When the band of the antisymmetric C-H stretch of CH3 bonded to N (the 3rd highest in wavenumber of 3 such; one mode per cell) at the reacting site before the step O-H* + (O)2Hf(NEtMe)2* → (O)3Hf(NEtMe)* + HNEtMe (earlier: Hf(NEtMe)4 binds at O-H and loses NEtMe as HNEtMe, then the grafted group loses NEtMe as HNEtMe to another O-H) on a-SiO2 (4.1 OH/nm²) (1.5 nm² cell) is calculated with rev-vdW-DF2 (remark: not checked against measurements; one small patch, and a learned potential made the glass), the infrared intensity per cell for polarization perpendicular to the surface is 2.4 km/mol.

When the band of the N-H stretch of weakly hydrogen-bonded NH2 bonded to Hf and Si (the lower in wavenumber of 2 such; one mode per cell) at the reacting site after the step N-H* + HfBr4 → N-HfBr3* + HBr on β-Si3N4(0001) surface terminated with 6.0 NH2 and 6.0 NH per nm² (1.5 nm² cell) is calculated with GGA-PBEsol (remark: not checked against measurements; the product may have lower forms; rough, from few k-points), the in-plane IR intensity per cell (x + y) is 68 km/mol.

We ran r²SCAN+rVV10 on the band of the bend of SiH bonded to three Si (8 modes per cell) at the reacting site after the step SnCl4(g) → SnCl3* + Cl* (at two bonded surface atoms (bare Si and bare Si)) on otherwise H-covered Si(110) (1.3 nm² cell) (remark: not checked against measurements; the product may have lower forms) and found that its infrared intensity per cell for polarization perpendicular to the surface is 3.3 km/mol.

We ran r²SCAN+rVV10 on the band of the bend of CH bonded to two C and Ru (mixed with the C-C stretch of CH bonded to two C and Ru; the highest in wavenumber of 6 such; 2 modes per cell) at the reacting site after the step RuCp2 → Ru(C5H5)* + C5H5* on bare Mo(110) (1.1 nm² cell) (remark: not checked against measurements; the product may have lower forms) and found that its infrared intensity per cell for polarization perpendicular to the surface is 0.0 km/mol.

We ran GGA-PBEsol on the band of the antisymmetric Al-O stretch of O bonded to three Al (one mode per cell) at the reacting site after the step O-SiMe3* + Al2Me6 → O-Al2Me5* + SiMe4 (earlier: SiMe3(NMe2) binds at O-H and loses NMe2 as HNMe2) on hydroxylated α-Al2O3(0001) with a bridging OH density of 15.3 nm⁻² (1.4 nm² cell) (remark: not checked against measurements; the product may have lower forms) and found that its infrared intensity per cell for polarization perpendicular to the surface is 23 km/mol.

When the band of the Hf-O stretch of O bonded to three Hf (mixed with the antisymmetric Hf-O stretch of O bonded to three Hf; the lower in wavenumber of 2 such; one mode per cell) at the reacting site after the step O-H* + O-HfCl3* → (O)2HfCl2* + HCl (earlier: HfCl4 binds at O-H and loses Cl as HCl; one surface proton had also moved) on hydroxylated monoclinic HfO2(001), with 7.6 bridging OH per nm² (1.1 nm² cell) is calculated with GGA-PBEsol (remark: not checked against measurements; the product may have lower forms; less sure, as it couples to atoms that were held), the infrared intensity per cell for polarization perpendicular to the surface is 0.2 km/mol.

When the band of the O-H stretch of hydrogen-bonded OH bonded to Al and In (one mode per cell) at the reacting site before the step O-AlCl2* + H2O → O-AlCl(OH)* + HCl (earlier: AlCl3 monomer binds at O-H and loses Cl as HCl) on a-InGaZnO4 (6.9 OH/nm²) (1.2 nm² cell) is calculated with GGA-PBEsol (remark: not checked against measurements; one small patch, and a learned potential made the glass; rough, from few k-points), the in-plane IR intensity per cell (x + y) is 1100 km/mol.

We ran GGA-PBEsol on the band of the skeletal bend at C bonded to Mo and O (mixed with the skeletal bend at Mo bonded to five C and four Cu; the 3rd highest in wavenumber of 3 such; 3 modes per cell) at the reacting site after the step Mo(CO)6 → Mo(CO)5* + CO* on pristine Cu(111) slab (0.9 nm² cell) (remark: not checked against measurements; the product may have lower forms) and found that its infrared intensity per cell for polarization perpendicular to the surface is 0.0 km/mol.

We ran rev-vdW-DF2 on the band of the bend of GeH bonded to three Si (2 modes per cell) at the reacting site after the step Si-H* + Hf(NEtMe)4 → Si-Hf(NEtMe)3* + HNEtMe on H:Si0.5Ge0.5(100)-2×1 with both atoms of every dimer singly H-terminated (1.2 nm² cell) (remark: not checked against measurements; one random arrangement of the alloy; the product may have lower forms) and found that its infrared intensity per cell for polarization perpendicular to the surface is 0.5 km/mol.

We ran r²SCAN+rVV10 on the band of the S-H stretch of SH bonded to Ge (one mode per cell) at the reacting site after the step H2S(g) → SH* + H* (at two bonded surface atoms (bare Ge and bare Ge)) on otherwise H-covered Ge(110) (1.4 nm² cell) (remark: not checked against measurements; the product may have lower forms) and found that its infrared intensity per cell for polarization perpendicular to the surface is 0.0 km/mol.